Simulation summary

- Nb₂AsP [Imm2], under biaxial strain of -1% in the (100) plane: DFT-PBEsol E(ε) − E(0) 3.422 meV per atom, ⟨σ∥⟩ (tension positive) -3.170 GPa
- Ta₄Nb₄SiCN₄ [C222], (001) biaxial strain, ε∥ = -4.5%, ε⊥ = 0: PET-MAD-S 1.6 (machine-learned potential) E(ε) − E(0) 103.0 meV per atom, ⟨σ∥⟩ (tension positive) -31.01 GPa
- BaPbSn₂S₄ [C2/m], under biaxial strain of +1% in the (010) plane: MACE-MPA-0 (machine-learned potential) E(ε) − E(0) 0.987 meV per atom, ⟨σ∥⟩ (tension positive) 0.551 GPa
- rutile SnO₂, under biaxial strain of +2% in the (001) plane: PBE+D3(BJ) E(ε) − E(0) 7.828 meV per atom, ⟨σ∥⟩ (tension positive) 4.805 GPa